Simulation summary

1. ZnInGaTeSe3 (space group P1, No. 1), free carriers (electrons): r2SCAN+SOC Seebeck coefficient at 900 K and a carrier concentration of 1e+18 cm⁻³ -441 uV/K, Seebeck coefficient at 900 K and a carrier concentration of 1e+19 cm⁻³ -255 uV/K, Seebeck coefficient at 900 K and a carrier concentration of 1e+20 cm⁻³ -127 uV/K
2. Ca3Te2Se (space group Immm), electrons: r2SCAN+SOC Seebeck coefficient at 900 K and a carrier concentration of 1e+18 cm⁻³ -633 uV/K, Seebeck coefficient at 900 K and a carrier concentration of 1e+19 cm⁻³ -435 uV/K, Seebeck coefficient at 900 K and a carrier concentration of 1e+20 cm⁻³ -242 uV/K, Seebeck coefficient at 900 K and a carrier concentration of 1e+21 cm⁻³ -86 uV/K